Crystal; Symmetry; Functional; Result
K₂NiH₅; P4/mmm; DFT (r2SCAN); "strongest Raman line above 50 cm⁻¹ 1924 cm⁻¹; scattering efficiency of the strongest Raman line above 50 cm⁻¹ 335.0 10⁻⁹ per cm and steradian; scattering efficiency of all the Raman lines above 50 cm⁻¹, longitudinal ones aside 912.3 10⁻⁹ per cm and steradian; share of the strongest Raman line in the spectrum's area 37 %; highest vibration at Γ, without the longitudinal shift 1977 cm⁻¹"
L12 ZrIr₃(211); Pm3̄m; DFT (r2SCAN); work function 4.47 eV